DFT results

formula	functional	valence band offset ΔEv (positive if lower in SiO₂) [eV]	conduction band offset ΔEc (positive if lower in SiO₂) [eV]
P4/mmm Ca3BN3(110) on P3221 SiO2(10-10)	r2SCAN+rVV10 with HSE06 band edges	3.81	-2.76